First-principles data

| compound | system | functional | remark | binding energy (positive if bound) relative to 2 free H atoms (charge 0 before and after) [eV] | binding energy (positive if bound) relative to 2 free H atoms (Fermi level at the VBM of Si) [eV] | binding energy (positive if bound) relative to 2 free H atoms (Fermi level at mid-gap of Si) [eV] | binding energy (positive if bound) relative to 2 free H atoms (Fermi level at the CBM of Si) [eV] |
|---|---|---|---|---|---|---|---|
| an O vacancy with added 2 H near the interface of HfO2 on Si(001) | 1.1 Å into the amorphous HfO2 from interface 1, the upper (001) face of Si against HfO2 | HISS | one site in one model; not checked against measurements | 4.73 | 7.11 | 5.71 | 4.73 |